Simulation summary

AsAu2Cs2PRb2 in Pm, #6
functional: PBEsol
K0: 19 GPa

Br5Li2NaTl2 in Cm, #8
functional: PET-MAD-S 1.6 (machine-learned potential)
Debye temperature (elastic): 136.0 K

Be3S2Se4Zn3 in Cm, #8
functional: PBEsol
conduction-band effective mass: 0.21 mₑ

Cd2HgZnSe4 in P3m1
functional: Stillinger-Weber (force field)
min. optical phonon freq. at Γ (imag. as negative): 39.93 1/cm

Ge3O16SnZn8 in Cm, #8
functional: r²SCAN+D3(BJ)
atomic volume: 10.7 Å3/atom

Nb2HgCl6 in C2/m
functional: HSE06+D3(BJ)
K0: 25 GPa

At6GaIn in C2, #5
functional: rVV10
E_f: -0.45 eV atom⁻¹

BiAsOS2 in Ima2
functional: vdW-DF3-opt1
mh* (harmonic average over directions): 0.736 mₑ

P2ScZr in P4/mmm, #123
functional: SevenNet-0 (machine-learned potential)
min. optical phonon freq. at Γ (imag. as negative): 102.5 1/cm

La3OY in Pm-3m, #221
functional: r²SCAN+SOC
remark: doubtful
average DOS within approximately ±0.2 eV of the Fermi level: 0.792 states/eV per atom

Ag2Li2SrP2 in R-3m
functional: PBEsol
G_VRH: 34.59 GPa
E_Hill: 87.42 GPa
C11: 117.8 GPa
C12: 35.62 GPa
C13: 30.68 GPa

PtSe8Ta2W in P3m1, #156
functional: rVV10
remark: without LO-TO splitting
highest optical phonon frequency at Γ: 271 1/cm